formula & space group & method & result \\
\hline
Ca$_4$Pt$_2$In$_5$ & P2/m & r²SCAN & real part ε$_1$ of the complex permittivity for 633 nm light -9.2; imaginary permittivity ε″ at 633 nm 12 \\
Pd3Au4Zn2 & Immm & r²SCAN & reflectivity (450 nm) 53 %; reflectivity (550 nm) 59 %; reflectivity (633 nm) 64 %; reflectivity (650 nm) 65 % \\